Simulation summary

formula  symmetry  case  functional  remark  result
interstitial H in amorphous In-Ga-Zn oxide (In:Ga:Zn = 1:2:1)  -  charge -1, with H bonded to Ga at 1.63 Å, In at 2.02 Å, and 2.73 Å from the nearest O  r2SCAN  a learned potential made the glass; this method's wavenumbers just missed their lab check  highest harmonic wavenumber of H 1753 cm-1; Bader charge of H -0.47 e
one W atom on free-standing monolayer 1H-WSe2 with a vacancy of one W and three of its Se neighbours (cut from the upper face)  -  -  RPBE on r2SCAN+rVV10 geometries  not checked against measurements; a trap on the path costs more to leave; from below, a trap on the path costs more to leave; leaving the opening costs more  barrier to pass through the sheet from where it lands (from above) 0.75 eV; barrier to pass through the sheet from where it lands (from below) 0.07 eV
diamond cubic Si  -  complex of the vacancy and an oxygen interstitial defect, charge +1, spin 1/2, about C2v symmetry, nucleus: Si with 3 Si at 2.32 to 2.33 Å, with the most spin, mean of 2 alike  DD-PBE0 on HSE06 geometries  -  net spin on the atom (in its Voronoi cell) 0.279 electrons
the gas-phase reaction GeCl3(Me-amd) → GeCl2(Me-amd) + Cl  -  Me-amd: N,N'-dimethylacetamidinato  ωB97M-V//PBE0-D3(BJ)  -  bond dissociation enthalpy at 298 K 366.2 kJ/mol; Gibbs energy of reaction at 298 K and 1 bar 320 kJ/mol; Gibbs energy of reaction at 500 K and 1 bar 289 kJ/mol; Gibbs energy of reaction at 700 K and 1 bar 259 kJ/mol
BPSG oxide with atomic ratios B/Si = 3/14 and P/Si = 2/14 (simulation cell Si₂₈B₆P₄O₇₅)  -  reaction P=O + NH3 → P(NH2)-OH of one molecule with one P=O bond, at a 1.45 Å bond chosen as representative, where the P under attack has four O neighbors at 1.45, 1.57, 1.57 and 1.60 Å and the O of the double bond is bonded to 1 P  rev-vdW-DF2 on r2SCAN+rVV10 geometries  barely checked against measurements; the glass is a bond-switching model; probably about 0.2 eV too low, to judge by coupled cluster on molecules  transition-state energy (relative to the free gas and the empty glass) 1.42 eV
zinc blende SiGe  -  complex of gallium on the silicon site and a missing silicon atom, ordered compound, not a random alloy, M_tot(q = +1) = 0 μB, M_tot(q = 0) = 1 μB  HISS  the same atoms are lower as another defect; such values missed their lab check  emission width at 0 K (electron capture at charge +1) 0.10 eV; emission width at 0 K (hole capture at charge 0) 0.08 eV
B-doped wurtzite Al₀.₆₇Sc₀.₃₃N with B on 8.33% of cation sites  -  fully relaxed Al₂₈Sc₁₆B₄N₄₈ supercell, one special quasi-random structure  r2SCAN  -  longitudinal sound speed along c at open circuit 8.19 km/s
gas-phase reaction Hf(CH3O)3Cp + cyclo[CH2SiH2CH2SiH2] → Hf(CH2SiH2CH2SiH2OCH3)(CH3O)2Cp  -  second reactant: a molecular model of a carbosilane ring of two Si; surface modeled: a low-k organosilicate  PBE0-D3(BJ)//ωB97X-D3(BJ)  not checked against measurements  activation enthalpy at 298 K (from separated reactants, singlet path) 41.6 kJ/mol
an adlayer of SiCl on Co/Si-terminated CoSi2(110)  -  1.21 nm² cell  rev-vdW-DF2  not checked against measurements; lies above a mixture of thinner and denser layers in rev-vdW-DF2  mean formation energy per adsorbate (3.3 per nm², against SiH4(g), HCl(g) and H2(g)) -1.66 eV; mean formation energy per adsorbate (4.9 per nm², against SiH4(g), HCl(g) and H2(g)) -1.65 eV; mean formation energy per adsorbate (8.2 per nm², against SiH4(g), HCl(g) and H2(g)) -1.62 eV
third transition state in the aqueous cleavage of the Si-O bond of Si(OH)2F-OH by H3PO4  -  3 further explicit waters, etchant at 1 mol/L, associative path; at this point: Si-O breaks  ωB97M-V/SMD//B3LYP-D4  -  Si-O Wiberg bond order (bond to the leaving group) 0.18; intrinsic atomic orbital charge on the central Si 1.98 e; intrinsic atomic orbital charge on the leaving O -0.75 e
the gas-phase ligand exchange IrCl(CO)3 + AlH3 → IrH(CO)3 + AlH2Cl  -  -  ωB97M-V//ωB97X-D3(BJ)  not checked against measurements  reaction enthalpy at 298 K -94.5 kJ/mol; Gibbs energy of reaction at 100 °C and 1 bar -102.5 kJ/mol; Gibbs energy of reaction at 200 °C and 1 bar -104.9 kJ/mol; Gibbs energy of reaction at 300 °C and 1 bar -107.3 kJ/mol; Gibbs energy of reaction at 400 °C and 1 bar -109.8 kJ/mol
amorphous In-Ga-Zn-O (In:Ga:Zn = 1:1:2)  -  O atom (bonded to 1 In and 3 Zn; 3.20 Å from the defect) at interstitial H (charge -1; as a hydroxyl; nearest metals Zn at 2.5 Å, Zn at 2.6 Å, Ga at 2.9 Å, In at 3.4 Å and Ga at 3.5 Å)  LAK on r2SCAN geometries  such values missed their lab check; a learned potential made the glass; metals trap two of the electrons, and in HSE06 such forms are almost never as stable as charge +1  quadrupole coupling C_Q of ¹⁷O -2.64 MHz
hydroxyl-terminated α-Al₂O₃(0001) (15.3 μ-OH/nm²)  -  band of the O-H stretch of hydrogen-bonded OH bonded to two Al (2 modes per cell) at the reacting site before the step O-H* + MoCl5 → O-MoCl4* + HCl, simulation cell of 1.4 nm²  rev-vdW-DF2  such values missed their lab check in r2SCAN+rVV10  harmonic wavenumber (intensity-weighted mean) 3425 cm-1
C  Fd3̄m  oxygen interstitial defect, 1 × 10²⁰ neutral defects per cubic centimeter  PBEsol (partly with r2SCAN force constants) + T-matrix and Boltzmann transport  the same calculation in r2SCAN missed its lab check; from a small supercell, whose images affect the defect strongly  lattice thermal conductivity at 200 K 1930 W/(m K); lattice thermal conductivity at 400 K 745 W/(m K); lattice thermal conductivity at 600 K 554 W/(m K)
the reaction CH3CH2CH3* → CH3CH2CH2* + H* on Si-terminated IrSi(011) (axes b < a < c)  -  -  rev-vdW-DF2  this method missed its lab check  activation barrier from the adsorbed reactant 1.05 eV; energy of the transition state relative to the gas-phase reactant 0.70 eV
gas-phase reaction Si(CH3)3(N(CH3)2) + Si(NH2)4 → Si(CH3)3(NHSi(NH2)3) + HN(CH3)2  -  second reactant: a molecular model of an amino group; surface modeled: silicon nitride  transition-state theory with Eckart tunneling on ωB97M-V//ωB97X-D3(BJ)  not checked against measurements  log10 of the rate constant in cm³ molecule⁻¹ s⁻¹ (100 °C, high-pressure limit) -34.2; log10 of the rate constant in cm³ molecule⁻¹ s⁻¹ (200 °C, high-pressure limit) -30.4; log10 of the rate constant in cm³ molecule⁻¹ s⁻¹ (300 °C, high-pressure limit) -27.9; log10 of the rate constant in cm³ molecule⁻¹ s⁻¹ (400 °C, high-pressure limit) -26.1